First-principles data

Crystal	Space group	Method	Remark	Energy of formation [eV/atom]
Ti3Mo2Cu	P4/mmm	r²SCAN	-	-0.10
InAlO3	P21/m	TPSS	doubtful: it includes the strain energy of another functional's geometry	-2.33